[r²SCAN ΔSCF on r²SCAN+rVV10 geometries] Si(100)-(2×1), with one F on each dimer atom: bulk-like Si 2p3/2 binding energy at about 6 Å depth (vacuum-level reference, calibrated using one measured line) = 105.54 eV